compound  symmetry  system  method  remark  result
orthorhombic O5Si2Sr  Cmce  O 1s core level, reference: IrO2, in space group 136  DFT-r2SCAN  -  binding energy from the valence band top 529.55 eV; binding energy shift -0.45 eV; initial state part of the shift -3.10 eV; screening part of the shift 2.65 eV
Ga2GeSe  I-42d  -  r2SCAN+SOC  The undoped crystal's own electrons and holes change the coefficient by 10 μV/K or more up to 10¹⁸ per cm³ at 900 K, and the second set's often at heavier doping and lower temperature too. Those values hang on the gap, and on giving electrons and holes the same relaxation time. r2SCAN usually makes a gap too narrow. HSE06 gives these bands a gap of 1.14 eV  undoped carriers of each sign (600 K) 6.7e+15 per cm³; undoped carriers of each sign (900 K) 1.8e+17 per cm³
triclinic ordered SrZr0.75Ti0.25O3  P-1  -  DFT-r2SCAN  -  highest polar longitudinal frequency 732 cm-1
YAuSnS3  Pnma  at 300 K  DFT-r2SCAN  -  lattice thermal conductivity within one 100 nm grain (a) 0.68 W/(m K); lattice thermal conductivity within one 100 nm grain (b) 1.4 W/(m K); lattice thermal conductivity within one 100 nm grain (c) 0.71 W/(m K)